First-principles data

Calculations on antiperovskite Sc3AlC (space group Pm-3m) with DFT (LDA) yield a D(E) averaged from about 0.2 eV below to about 0.2 eV above E_F of 0.263 states/eV per atom.

With DFT-PBEsol, we obtain for PtAg (space group P4/mmm) (on the lattice of PtZn) a D(E) averaged from about 0.2 eV below to about 0.2 eV above E_F of 0.810 states/eV per atom, a mean Fermi speed of 4.633 10⁵ m/s, an elastic tensor component C11 of 371.4 GPa, an elastic tensor component C12 of 310.8 GPa, an elastic tensor component C13 of 360.4 GPa and an elastic tensor component C33 of 364.3 GPa.